the RuSr3C4 (010) surface (space group C2/m) (d_slab = 9.4 Å) was studied in DFT-PBEsol, where its surface energy equals 1.20 J/m2.
Within MACE-MPA-0 (machine-learned potential), the PdBaGe2 (11-20) surface (space group R-3m) (d_slab = 12.8 Å) is found to have a surface energy of 0.61 J/m2.
The (110) surface of Cs2InCrI6 (space group Fm-3m) (12.5 Å film) was studied in DFT-r2SCAN (remark: not the ground state), where its surface energy equals 0.15 J/m2.
the BiNa2Cs (10-10) surface (space group P-3m1) (d_slab = 9.7 Å) was studied in DFT-r2SCAN, where its surface energy equals 0.30 J/m2.
the InNiMg (010) surface (space group Pnma) (d_slab = 10.7 Å) was studied in rMS-RPBEl (remark: doubtful: it includes the strain energy of another functional's geometry), where its surface energy equals 0.98 J/m2.
Within DFT-r2SCAN, the (11-20) surface of Ga2Al2NP3 (space group P3m1) (3.7 Å film) (remark: doubtful: it includes the strain energy of another functional's geometry) is found to have a surface energy of 0.45 J/m2.
Within HISS, the Rh4VMg3 (10-10) surface (space group R-3m) (d_slab = 6.2 Å) (remark: doubtful: it includes the strain energy of another functional's geometry) is found to have a surface energy of 2.10 J/m2.
the Sn2Au3Pd4 (100) surface (space group C2/m) (d_slab = 8.4 Å) was studied in DFT-r2SCAN, where its surface energy equals 1.18 J/m2.
the Ge2Si2C (010) surface (space group Cm) (d_slab = 5.4 Å) was studied in DFT (LDA) (remark: doubtful: it includes the strain energy of another functional's geometry), where its surface energy equals 1.47 J/m2.
the Zn2AuBaSi (100) surface (space group I4mm) (d_slab = 4.4 Å) was studied in DFT (LDA), where its surface energy equals 1.24 J/m2.
Within DFT-HSE06, the In8AuPd6 (0001) surface (space group R-3) (d_slab = 11.0 Å) (remark: doubtful: it includes the strain energy of another functional's geometry) is found to have a surface energy of 0.90 J/m2.
the CuCo4Ti5 (110) surface (space group P4/mmm) (d_slab = 8.3 Å) was studied in SevenNet-l3i5 (machine-learned potential), where its surface energy equals 1.38 J/m2.
Within DFT-r2SCAN, the Al2PdPt2Zr3Mg (110) surface (space group Amm2) (d_slab = 6.9 Å) is found to have a surface energy of 1.86 J/m2.
the MnTl2Cl2Br4 (101) surface (space group I4/mmm) (d_slab = 17.1 Å) was studied in DFT-r2SCAN, where its surface energy equals 0.08 J/m2.
Within mBEEF, the GaIn2AsSb2 (100) surface (space group I-4m2) (d_slab = 11.0 Å) (remark: doubtful: it includes the strain energy of another functional's geometry) is found to have a surface energy of 0.48 J/m2.
The (001) surface of LiUN2 (space group I41/amd) (13.8 Å film) was studied in DFT-PBEsol, where its surface energy equals 0.92 J/m2.
the CaKBrI2 (100) surface (space group P2_1/m) (d_slab = 17.5 Å) was studied in SCAN+rVV10 (remark: doubtful: it includes the strain energy of another functional's geometry), where its surface energy equals 0.24 J/m2.
the AlCuLu (10-10) surface (space group P-62m) (d_slab = 12.1 Å) was studied in BEEF-vdW (remark: doubtful: it includes the strain energy of another functional's geometry), where its surface energy equals 1.57 J/m2.
Within DFT-PBEsol, the (110) surface of Sc4O (space group Cmce) (11.2 Å film) is found to have a surface energy of 1.62 J/m2.
Within DFT-r2SCAN, the GaNb4Ge (101) surface (space group P4/mcc) (d_slab = 4.0 Å) is found to have a surface energy of 2.04 J/m2.
Within DFT-PBEsol, the InPt5 (010) surface (space group C2/m) (d_slab = 8.5 Å) is found to have a surface energy of 2.20 J/m2.
Within EAM (force field), the (001) surface of TaNi6Cu5 (space group P2/m) (12.2 Å film) is found to have a surface energy of 1.43 J/m2.
the MoLuRa2O6 (110) surface (space group Fm-3m) (d_slab = 11.8 Å) was studied in r2SCAN+D3(BJ), where its surface energy equals 1.54 J/m2.
Within MS-PBEl, the Mg2CaAsSb (11-20) surface (space group P3m1) (d_slab = 6.7 Å) (remark: doubtful: it includes the strain energy of another functional's geometry) is found to have a surface energy of 0.71 J/m2.
Within DFT (LDA), the (001) surface of HgCd2 (space group I4/mmm) (8.7 Å film) (remark: doubtful: it includes the strain energy of another functional's geometry) is found to have a surface energy of 0.78 J/m2.
the η-Sn4Au (010) surface (space group Ccce) (d_slab = 11.8 Å) was studied in PET-OMAD-S (machine-learned potential), where its surface energy equals 0.41 J/m2.
Within DFT-PBEsol, the IrZr2P (001) surface (space group P2_1/m) (d_slab = 14.1 Å) is found to have a surface energy of 1.99 J/m2.
Within DFT-r2SCAN, the NbTiCAs (11-20) surface (space group P-6m2) (d_slab = 6.5 Å) (remark: doubtful: it includes the strain energy of another functional's geometry) is found to have a surface energy of 2.28 J/m2.
Within DFT-HSE06, the NiRh2 (10-10) surface (space group P-3m1) (d_slab = 4.6 Å) (remark: doubtful: it includes the strain energy of another functional's geometry) is found to have a surface energy of 2.10 J/m2.
Within DFT-PBEsol, the Al3NbTi2 (11-20) surface (space group P-3m1) (d_slab = 9.0 Å) is found to have a surface energy of 1.78 J/m2.
Within DFT-r2SCAN, the Ru4TiGe3 (100) surface (space group I4/mmm) (d_slab = 10.6 Å) is found to have a surface energy of 1.62 J/m2.
the ordered Tl2S0.5Se0.5 (010) surface (space group C2/m) (d_slab = 8.7 Å) was studied in PET-OMat-S (machine-learned potential), where its surface energy equals 0.19 J/m2.